r2SCAN predicts that La5Ir2Au2 [No. 64] has an electrons per atom (filled shells, La 5d) of 2.2, a band centre from the Fermi level (filled shells, La 5d) of -2.35 eV, an electrons per atom (filled shells, La 4f) of 0.2, a band centre from the Fermi level (filled shells, La 4f) of -2.10 eV, an electrons per atom (filled shells, Ir 5d) of 8.0 and a band centre from the Fermi level (filled shells, Ir 5d) of -2.63 eV. r2SCAN gives InRuO4 [No. 13] an electrons per atom (filled shells, In 5s) of 0.5, a band centre from the valence band top (filled shells, In 5s) of -5.85 eV, an electrons per atom (filled shells, In 5p) of 0.6, a band centre from the valence band top (filled shells, In 5p) of -4.41 eV, an electrons per atom (filled shells, Ru 4d) of 5.5 and a band centre from the valence band top (filled shells, Ru 4d) of -4.22 eV. r2SCAN+rVV10 gives Na2MgTe2 [Ibam] an electrons per atom (filled shells, Te 5s) of 1.8, a band centre from the valence band top (filled shells, Te 5s) of -9.77 eV, an electrons per atom (filled shells, Te 5p) of 5.3 and a band centre from the valence band top (filled shells, Te 5p) of -1.23 eV. r2SCAN predicts that V3SiC2 [No. 194] has an electrons per atom (filled shells, V 3d) of 3.9, a band centre from the Fermi level (filled shells, V 3d) of -3.34 eV, an electrons per atom (filled shells, Si 3p) of 2.8, a band centre from the Fermi level (filled shells, Si 3p) of -4.34 eV, an electrons per atom (filled shells, C 2p) of 3.3 and a band centre from the Fermi level (filled shells, C 2p) of -4.86 eV. r2SCAN gives Ca2RuRhSi2 [P-4m2] an electrons per atom (filled shells, Ru 4d) of 7.7, a band centre from the Fermi level (filled shells, Ru 4d) of -2.70 eV, an electrons per atom (filled shells, Rh 4d) of 8.5, a band centre from the Fermi level (filled shells, Rh 4d) of -3.31 eV, an electrons per atom (filled shells, Si 3p) of 3.2 and a band centre from the Fermi level (filled shells, Si 3p) of -3.28 eV. r2SCAN gives Sr2AuSn [No. 123] an electrons per atom (filled shells, Au 5d) of 9.9, a band centre from the Fermi level (filled shells, Au 5d) of -4.54 eV, an electrons per atom (filled shells, Sn 5s) of 1.8, a band centre from the Fermi level (filled shells, Sn 5s) of -6.86 eV, an electrons per atom (filled shells, Sn 5p) of 3.5 and a band centre from the Fermi level (filled shells, Sn 5p) of -1.50 eV. r2SCAN predicts that PdAuBi [No. 107] has an electrons per atom (filled shells, Pd 4d) of 9.4, a band centre from the Fermi level (filled shells, Pd 4d) of -2.68 eV, an electrons per atom (filled shells, Au 5d) of 9.7, a band centre from the Fermi level (filled shells, Au 5d) of -4.62 eV, an electrons per atom (filled shells, Bi 6s) of 1.9 and a band centre from the Fermi level (filled shells, Bi 6s) of -11.06 eV. r2SCAN+rVV10 gives Co3PtTe8 [C2/m] an electrons per atom (filled shells, Te 5p) of 4.1 and a band centre from the Fermi level (filled shells, Te 5p) of -3.40 eV. r2SCAN predicts that LuIrSi [No. 62] has an electrons per atom (filled shells, Si 3p) of 2.9 and a band centre from the Fermi level (filled shells, Si 3p) of -3.93 eV. r2SCAN+rVV10 predicts that Pd2SnTe3 [No. 164] has an electrons per atom (filled shells, Te 5s) of 1.8, a band centre from the Fermi level (filled shells, Te 5s) of -11.76 eV, an electrons per atom (filled shells, Te 5p) of 4.1 and a band centre from the Fermi level (filled shells, Te 5p) of -3.51 eV. r2SCAN predicts that Co2Al [No. 63] has an electrons per atom (filled shells, Co 3d) of 7.8, a band centre from the Fermi level (filled shells, Co 3d) of -2.65 eV, an electrons per atom (filled shells, Al 3p) of 2.5 and a band centre from the Fermi level (filled shells, Al 3p) of -4.33 eV. r2SCAN predicts that BaPd2In9 [No. 191] has an electrons per atom (filled shells, In 5p) of 2.0 and a band centre from the Fermi level (filled shells, In 5p) of -3.48 eV. r2SCAN gives Ti6Ru5Ir [No. 71] an electrons per atom (filled shells, Ti 3d) of 2.8, a band centre from the Fermi level (filled shells, Ti 3d) of -3.06 eV, an electrons per atom (filled shells, Ru 4d) of 7.4, a band centre from the Fermi level (filled shells, Ru 4d) of -3.31 eV, an electrons per atom (filled shells, Ir 5d) of 7.9 and a band centre from the Fermi level (filled shells, Ir 5d) of -4.17 eV. r2SCAN gives Y2Cu7Al [P-4m2] an electrons per atom (filled shells, Y 4d) of 2.2, a band centre from the Fermi level (filled shells, Y 4d) of -2.45 eV, an electrons per atom (filled shells, Cu 3d) of 9.7, a band centre from the Fermi level (filled shells, Cu 3d) of -3.24 eV, an electrons per atom (filled shells, Al 3p) of 2.6 and a band centre from the Fermi level (filled shells, Al 3p) of -3.15 eV. r2SCAN predicts that Bi12GaO20 [I23] has an electrons per atom (filled shells, Ga 4p) of 0.8, a band centre from the Fermi level (filled shells, Ga 4p) of -3.12 eV, an electrons per atom (filled shells, O 2p) of 5.0 and a band centre from the Fermi level (filled shells, O 2p) of -2.24 eV. r2SCAN+rVV10 predicts that Cs2AgHgCl5 [No. 36] has an electrons per atom (filled shells, Cs 5p) of 6.0, a band centre from the valence band top (filled shells, Cs 5p) of -6.74 eV, an electrons per atom (filled shells, Ag 4d) of 9.9, a band centre from the valence band top (filled shells, Ag 4d) of -1.63 eV, an electrons per atom (filled shells, Hg 5d) of 10 and a band centre from the valence band top (filled shells, Hg 5d) of -5.72 eV.